Calculations on intermetallic SrRh2Zn2 (#139) with MACE-MPA-0 (machine-learned potential) (remark: without LO-TO splitting) yield a highest zone-center phonon of 173 cm⁻¹.
When Mn3Si (Fm-3m) is measured, the ordered moment is 1.72 μB (DO3, for Mn, B site). With r2SCAN+rVV10, we obtain for Mn3Si (Fm-3m) (remark: doubtful: the run may have ended in a false, metastable or unconverged electronic or spin state) a density of states within about 0.4 eV of the Fermi level of 0.600 states/eV per atom, a spin polarisation near the Fermi level of -42.04 % and a largest spin moment on one atom of 1.647 μB.
With r2SCAN meta-GGA, we obtain for Ta2TiSi3C6 (P3m1) a density of states within about 0.4 eV of the Fermi level of 0.289 states/eV per atom.
Calculations on the magnesium cadmium oxide MgCdO2 (#59) with DFT (PBEsol) yield an electron effective mass of 0.22 electron masses.
Calculations on the intermetallic RuPt(110) surface (#129) (3.8-Å-thick slab) with r2SCAN+D3(BJ)-ATM yield a work function of 5.38 eV.
Calculations on a two-dimensional (2D) nanosheet of manganese chromium oxide MnCr2O8 (#147) (number of layers: 1) with PBEsol+DMFT yield a largest lasting moment of a d shell in the paramagnet of 2.833 μB and a largest instantaneous moment of a d shell of 3.060 μB.
Calculations on the (100) surface of Zr2Ni2Sn (P42/mnm) (10.5 Å film) with r2SCAN+rVV10 (remark: doubtful: it includes the strain energy of another functional's geometry) yield a surface energy of 2.24 J/m².
Calculations on the calcium zirconate(0001) surface (#148) (10.1-Å-thick slab) with r2SCAN meta-GGA yield an electron affinity of 0.42 eV.
With r2SCAN meta-GGA, we obtain for VPt2Si3 (P-4m2) a magnetic moment of 0.16 μB per atom.
Calculations on a two-dimensional (2D) nanosheet of I2 S2 Ti1 (#12) (N = 2 layers) with HSE12s yield an ionization energy of 6.42 eV.
With SevenNet-l3i5 (machine-learned potential), we obtain for Mn2 O8 S1 Se1 (#38) a bulk modulus of 53 GPa.
With HSE06 hybrid DFT, we obtain for intermetallic ZrRuNiIn (#216) (remark: doubtful: it includes the strain energy of another functional's geometry) a formation energy of -0.46 eV per atom.
Calculations on a neutral missing Zr atom (V_Zr) in intermetallic Zr2TiAu (#123) (32 atoms per supercell, pure elements as reference) with r2SCAN meta-GGA yield a formation energy of 2.25 eV.
With r2SCAN meta-GGA, we obtain for the yttrium indium selenide Y4InSe3 (#139) a theoretical band gap of 0.00 eV.
With SCAN+rVV10, we obtain for a two-dimensional (2D) nanosheet of Br2 Hf1 S2 (#12) (N = 2 layers) an electron affinity of 4.29 eV.
Calculations on a two-dimensional (2D) nanosheet of Ag1 O3 Se1 (#11) (N = 2 layers) with rVV10 yield a density of states within about 0.2 eV of the Fermi level of 0.667 states/eV per atom.
Calculations on the (100) facet of cerium cobalt germanide CeCoGe3 (#107) (6.4-Å-thick slab) with r2SCAN meta-GGA (remark: doubtful: the cell isn't fully relaxed) yield a density of states within about 0.2 eV of the Fermi level of 0.578 states/eV per atom, a spin polarisation near the Fermi level of 32.76 % and a largest spin moment on one atom of 0.971 μB.
Calculations on a neutral missing Ta atom (V_Ta) in intermetallic TaNbWMo (#216) (32 atoms per supercell, pure elements as reference) with MACE-MPA-0 (machine-learned potential) yield a formation energy of 4.61 eV.
With r2SCAN meta-GGA, we obtain for intermetallic Au2Ag2SnBi (#107) a lattice constant a of 4.182 Å, a lattice constant c of 14.59 Å, a density of 12.20 g/cm³, a mean distance to the nearest neighbour of 2.847 Å and a shortest distance between two atoms of 2.829 Å.
Calculations on Ti substituting for Nb (next to 2 Au and 12 Nb) in Nb3Au2 (I4/mmm) (1 in 15) with MS2 (remark: doubtful: it includes the strain energy of another functional's geometry) yield a substitution energy of 0.14 eV.
With r2SCAN meta-GGA, we obtain for Al1 Ga5 P6 Si6 (#8) (remark: doubtful) an electron effective mass of 0.34 electron masses.
Calculations on Cu8 Ga1 Ge1 Si1 (#44) with MACE-MPA-0 (machine-learned potential) yield an elastic Debye temperature of 283.9 K.
With SG4, we obtain for the As3 Ga5 P1 Sb1(010) surface (#8) (8.1-Å-thick slab) (remark: doubtful: it includes the strain energy of another functional's geometry) a surface energy of 0.62 J/m².
With r2SCAN meta-GGA, we obtain for Ba1 Cd3 Pb2 Sr2 Te8 (#12) a mean distance from Ba to its 6 nearest neighbours of 3.339 Å and a mean distance from Cd to its 6 nearest neighbours of 3.144 Å.
In the lab, undoped SrSnO3 (perovskite, Pnma) shows an optical gap of 4.06 eV. Calculations on Bi substituting for Sn (Bi_Sn) in strontium stannate (#63) (1/6 substitution) with r2SCAN+rVV10 (remark: doubtful: the moment doesn't fit the electron count, so bands are partly filled on this k-mesh) yield a theoretical widest gap near the Fermi level of 1.358 eV and a theoretical gap between filled and empty levels of 0.000 eV.
With HISS, we obtain for Ta4VGe3 (I4/mcm) a density of states within about 0.4 eV of the Fermi level of 0.344 states/eV per atom.
With DFT (PBEsol), we obtain for the intermetallic NiAuSn4(101) surface (#123) (14.9-Å-thick slab) a surface energy of 0.58 J/m².
With HISS, we obtain for As4 Ga4 In1 N1 (#160) a theoretical band gap of 0.21 eV.
With r2SCAN+D3(BJ)-ATM, we obtain for a sheet of NbMo2Se6 (Cm) (1 layer) a formation energy of -0.75 eV per atom.
Calculations on the intermetallic LaYNiCu(110) surface (#216) (7.3-Å-thick slab) with DFT (PBEsol) yield a density of states within about 0.2 eV of the Fermi level of 0.894 states/eV per atom.
With HSE06 hybrid DFT, we obtain for neutral interstitial Cl (Cl_i) in lead chloride (#225) (24-atom supercell) a net spin moment of the cell of 1 μB and a largest spin moment on one atom of 0.441 μB.
With BLYP, we obtain for In2Ga3Al3N8 (Cm) a theoretical widest gap near the Fermi level of 1.637 eV and a theoretical gap between filled and empty levels of 1.637 eV.